{"formula": "monoclinic ordered In₂Te₀.₅S₀.₅", "sg": "C2/m, No. 12", "case": "2:2 superlattice", "xc": "DFT-PBEsol", "formation energy from the elements [eV per atom]": -0.22}
{"formula": "tetragonal WIr₂Pt₂", "sg": "P4/m, No. 83", "case": "1:1 superlattice", "xc": "vdW-DF-C09", "mean density of states in a window of roughly ±0.4 eV centred on EF [states/eV per atom]": 0.991}
{"formula": "trigonal HfNbS₂Te₂", "sg": "P3m1, No. 156", "xc": "r2SCAN+rVV10", "mean atomic volume [A^3/atom]": 24.7}
{"formula": "orthorhombic VWB₄", "sg": "Pmma, No. 51", "case": "2:2 superlattice", "xc": "PET-MAD-S 1.6 (machine-learned potential)", "GH [GPa]": 167.4, "Hill-averaged Young's modulus [GPa]": 411.2, "νH": 0.229, "aggregate compressional wave velocity VP [km s⁻¹]": 7.140, "speed of sound (shear waves, polycrystal) [km s⁻¹]": 4.235, "Debye temperature from elastic constants [K]": 691.2}
{"formula": "tetragonal MoCoNi₂", "sg": "P4/mmm, No. 123", "xc": "DFT-PBEsol", "D_calc [g/cm3]": 9.934, "average distance from each atom to its closest neighbor [angstrom]": 2.476, "a-axis lattice constant [angstrom]": 3.502, "unit-cell edge length c [angstrom]": 3.711, "Mo–neighbour distance averaged over the 12 closest atoms [angstrom]": 2.526}
{"formula": "monoclinic In₄HgSeTe₂", "sg": "P2/m, No. 10", "xc": "DFT-HSE06", "remark": "doubtful: it includes the strain energy of another functional's geometry", "formation energy from the elements [eV per atom]": -0.29}
{"formula": "tetragonal Fe₂Co₄ZnSi", "sg": "P4/mmm, No. 123", "case": "1:1 superlattice", "xc": "DFT-r2SCAN", "mean atomic volume [A^3/atom]": 11.0}
{"formula": "tetragonal ordered Ba₀.₅Sr₀.₅CdSb₂", "sg": "P4/nmm, No. 129", "case": "2:2 superlattice", "xc": "DFT-HSE06", "formation energy from the elements [eV per atom]": -0.69}
{"formula": "tetragonal SrPt₃C", "sg": "P4mm, No. 99", "xc": "PET-OMAD-S (machine-learned potential)", "GH [GPa]": 60.42, "Hill-averaged Young's modulus [GPa]": 161.7, "C11 [GPa]": 233.7, "C12 [GPa]": 147.4, "C13 [GPa]": 117.9, "C33 [GPa]": 262.4}
{"formula": "rhombohedral AgInSeS", "sg": "R3m, No. 160", "case": "1:1 superlattice", "xc": "DFT-PBEsol", "D_calc [g/cm3]": 6.794, "average distance from each atom to its closest neighbor [angstrom]": 2.707, "a-axis lattice constant [angstrom]": 3.850, "unit-cell edge length c [angstrom]": 19.07, "Se–neighbour distance averaged over the 6 closest atoms [angstrom]": 2.769, "S–neighbour distance averaged over the 6 closest atoms [angstrom]": 2.696}
{"formula": "NbNi", "sg": "P4/mmm", "xc": "SCAN", "mean density of states in a window of roughly ±0.4 eV centred on EF [states/eV per atom]": 0.863}
{"formula": "orthorhombic Pd₄Si", "sg": "Cmmm, No. 65", "xc": "DFT-r2SCAN", "mean density of states in a window of roughly ±0.4 eV centred on EF [states/eV per atom]": 0.426}
{"formula": "orthorhombic Rh₁₀SnPb", "sg": "Cmmm, No. 65", "case": "2:2 superlattice", "xc": "DFT-r2SCAN", "Pb–neighbour distance averaged over the 12 closest atoms [angstrom]": 2.811}
{"formula": "tetragonal LaYAl₂O₆", "sg": "P4/mmm, No. 123", "case": "2:2 superlattice", "xc": "DFT (LDA)", "mean atomic volume [A^3/atom]": 10.1}
{"formula": "tetragonal MoFeIr₂", "sg": "P4/mmm, No. 123", "xc": "DFT-PBEsol", "mean density of states in a window of roughly ±0.4 eV centred on EF [states/eV per atom]": 0.835}
{"formula": "hexagonal NbMoB₄", "sg": "P6/mmm, No. 191", "case": "2:2 superlattice", "xc": "rVV10", "remark": "doubtful: it includes the strain energy of another functional's geometry", "formation energy from the elements [eV per atom]": -0.43}
{"formula": "monoclinic MnPtSe₂S₂", "sg": "Cm, No. 8", "case": "1:1 superlattice", "xc": "r2SCAN+rVV10", "formation energy from the elements [eV per atom]": -0.59}
{"formula": "tetragonal SrMg₂Sn₂", "sg": "I4/mmm, No. 139", "xc": "DFT-r2SCAN", "a-axis lattice constant [angstrom]": 4.763, "unit-cell edge length c [angstrom]": 12.38, "D_calc [g/cm3]": 4.418, "average distance from each atom to its closest neighbor [angstrom]": 3.046, "Sn–neighbour distance averaged over the 5 closest atoms [angstrom]": 2.896}
{"formula": "Pt2Pd2Ni2AlGa", "sg": "Pmmm", "case": "1 + 1 superlattice", "xc": "DFT-PBEsol", "formation energy from the elements [eV per atom]": -0.53}
{"formula": "monoclinic NaAgCd₂In₂S₆", "sg": "Pm, No. 6", "case": "1:1 superlattice", "xc": "TPSSh", "calculated Eg [eV]": 1.26}
{"formula": "CuNiZn2Ge", "sg": "P2/m", "case": "1 + 1 superlattice", "xc": "DFT-r2SCAN", "mean density of states in a window of roughly ±0.4 eV centred on EF [states/eV per atom]": 0.267}
{"formula": "tetragonal Fe₂PtPdSiGe", "sg": "P4mm, No. 99", "case": "2:2 superlattice", "xc": "PBEsol+DMFT", "largest local d moment surviving at long times in the paramagnet [μB]": 1.623, "largest instantaneous d-shell moment m_inst [μB]": 2.202, "quasiparticle mass renormalisation": 3.397}
{"formula": "Sb₂SSe₂", "case": "two-dimensional crystal, bilayer, 0° twist, Se atop S", "xc": "rev-vdW-DF2", "ionization energy [eV]": 5.46}
{"formula": "trigonal In₄Sb", "sg": "P3̄m1, No. 164", "xc": "DFT-r2SCAN", "formation energy from the elements [eV per atom]": 0.07}